Calculated properties

compound; symmetry; system; theory; remark; result
hexagonal nickel monoantimonide(11-20) slab; -; 5.9 Å thick; CHGNet 0.3.0 (machine-learned potential); -; surface energy γ 0.57 J m-2
Sc2S3; C2/m; (010) surface, 21.9 Å film; DFT-PBEsol; -; VBM depth below vacuum 5.39 eV
indium gallium phosphide InGa2P3; Imm2; (010) facet, 17.7 Å thick; DFT-PBE; -; VBM depth below vacuum 5.28 eV
ordered NaTa0.5Nb0.5O3(11-20) slab; R-3; 11.0 Å thick; DFT-PBEsol; -; VBM depth below vacuum 6.53 eV
ordered HfS1.5Se0.5; Cm; atomically thin sheet, 2-layer-thick film; DFT (LDA); -; me* 0.38 m_e
ordered Mg0.75Zn0.25O(11-20) slab; R-3m; 6.0 Å thick; DFT-PBE; -; surface energy γ 1.84 J m-2
ordered In0.5Ga0.5As0.5Sb0.5(11-20) slab; R3m; 8.8 Å thick; HSEsol; -; conduction band minimum below the vacuum level 3.83 eV
lead tin telluride PbSnTe2; -; film, in (110) orientation,, ~10 Å slab cut parallel to the {100} planes of the cubic parent structure; DFT-PBEsol; -; VBM depth below vacuum 4.07 eV
MgTiO3; -; Cl substituting for O in a sheet, 1 in 18; DFT-PBEsol; doubtful; VBM depth below vacuum 2.52 eV
ordered KTa0.5Nb0.5O3; Fm-3m; Ru_{Ta}, site fraction 1/4; DFT-PBE; -; "lattice parameter along the a axis 8.030 Å; avg. dopant–NN distance (6 neighbors) 1.991 Å; change in average atomic volume -0.897 %"
rubidium copper oxide Rb3CuO2; P21/c; Cs_{Rb} (site 2 of 3), site fraction 1/12; DFT-PBEsol; -; substitutional energy -0.03 eV
cadmium aluminum chromium sulfide Cd2Al3CrS8; R-3m; -; r2SCAN+rVV10; -; calculated band gap 1.80 eV